Crystal  Space group  Case  Method  Remark  Initial-state ΔE_B(S 2p) w.r.t. perfect crystal (avg. of 2 atoms at r = 2.5 Å from defect center, lower-valued of 2 site types at this r) [eV]  S 2p BE shift vs. defect-free bulk in the initial-state approximation (single atom 2.5 Å from the defect centre, higher-valued of 2 environments at this distance) [eV]  Mean initial-state Mo 3d binding energy shift of 2 atoms at 2.5 Å from the defect centre, relative to the pristine crystal [eV]  Mean initial-state Mo 3d binding energy shift of 2 atoms at 3.4 Å from the defect centre, relative to the pristine crystal [eV]  Mean initial-state S 2p binding energy shift of 2 atoms at 3.6 Å from the defect centre, relative to the pristine crystal [eV]  Mean initial-state S 2p binding energy shift of 2 atoms at 4.0 Å from the defect centre, relative to the pristine crystal [eV]
molybdenite (MoS2)  P63/mmc  chlorine-rhenium pair (Cl_S–Re_Mo), 2H, expt. lattice, 0 charge state  DFT (r2SCAN)  such values missed their lab check, which had only other elements  0.09  0.19  0.14  0.01  0.08  0.05